DFT results

Formula  Symmetry  System  Theory  Result
MoCo  #123  -2% biaxial strain in the (001) plane  PET-OMat-S (machine-learned potential)  elastic strain energy 14.27 meV/atom; direction-averaged in-plane stress σip (positive for tension) -9.013 GPa
ordered Si₀.₅Sn₀.₅  #166  +1% uniaxial strain along [0001], other dimensions held  GFN1-xTB (tight binding)  elastic strain energy 0.892 meV/atom; uniaxial stress (+ tensile, − compressive) 1.063 GPa
K2NiF4-type barium orthostannate  -  -0.5% uniaxial strain along [001]  rigid-ion Morse (force field)  elastic strain energy 0.196 meV/atom; uniaxial stress (+ tensile, − compressive) -0.783 GPa
rock-salt NaF  Fm-3m  -1.5% biaxial strain in the (111) plane  r2SCAN  elastic strain energy 1.975 meV/atom; direction-averaged in-plane stress σip (positive for tension) -1.566 GPa
ordered Mg₀.₇₅Zn₀.₂₅O  #47  -2% uniaxial strain along [010]  LDA  elastic strain energy 3.316 meV/atom; uniaxial stress (+ tensile, − compressive) -5.806 GPa
zinc-blende beryllium sulfide  #216  -1% biaxial strain in the (111) plane  WC  elastic strain energy 2.391 meV/atom; direction-averaged in-plane stress σip (positive for tension) -2.404 GPa
Pb₃Sn₂Se₄Te  #160  +6.75% shear strain between [0001] and [1-100]  PBEsol  elastic strain energy 20.17 meV/atom; τ_shear 3.293 GPa
Cu₂GeS₂Te  #44  +2% uniaxial strain along [010]  r2SCAN  elastic strain energy 2.598 meV/atom; uniaxial stress (+ tensile, − compressive) 1.989 GPa
PbCdSn₂Se₄  #10  +1.6% biaxial strain in the (001) plane  BEEF-vdW  elastic strain energy 2.862 meV/atom; direction-averaged in-plane stress σip (positive for tension) 1.035 GPa
Ta₂Nb₂CN  #156  -1% biaxial strain in the (0001) plane  PET-MAD-S 1.6 (machine-learned potential)  elastic strain energy 3.399 meV/atom; direction-averaged in-plane stress σip (positive for tension) -3.900 GPa
Cs₂SnCl₂I₂  #139  +0.8% biaxial strain in the (100) plane  LDA  elastic strain energy 0.678 meV/atom; direction-averaged in-plane stress σip (positive for tension) 0.344 GPa
ordered Mg₀.₂₅Hg₀.₂₅Zn₀.₅Se  #115  -1.5% biaxial strain in the (001) plane  WC  elastic strain energy 1.703 meV/atom; direction-averaged in-plane stress σip (positive for tension) -0.754 GPa
ε-indium monoselenide  -  +1.5% uniaxial strain along [11-20], other dimensions held  rVV10  elastic strain energy 1.258 meV/atom; uniaxial stress (+ tensile, − compressive) 0.864 GPa
ordered BaZr₀.₅Ti₀.₅O₃  #225  +1.5% uniaxial strain along [111], other dimensions held  PBEsol  elastic strain energy 2.826 meV/atom; uniaxial stress (+ tensile, − compressive) 4.411 GPa
Ag₂HgGeTe₄  #82  -1.5% biaxial strain in the (001) plane  SG4  elastic strain energy 1.735 meV/atom; direction-averaged in-plane stress σip (positive for tension) -0.598 GPa
KNa₂BiBr₆  #146  +1.6% biaxial strain in the (0001) plane, other dimensions held  PBEsol  elastic strain energy 1.813 meV/atom; direction-averaged in-plane stress σip (positive for tension) 0.525 GPa